Computed values

ωB97M-V/SMD//B3LYP-D4 with no outer waters run on [Ta(C₃H₄O₃)(OH)₄]⁻(aq), distorted octahedral, singlet, ligand bound by 1 alcohol O and 1 carboxyl O; ligand, in any protonation state: L-lactate finished: Wiberg bond order from Ta to the ligand's alcohol O = 0.82, Wiberg bond order from Ta to the ligand's carboxyl O = 0.42, lowest Wiberg bond order from Ta to hydroxide = 0.76, highest Wiberg bond order from Ta to hydroxide = 0.82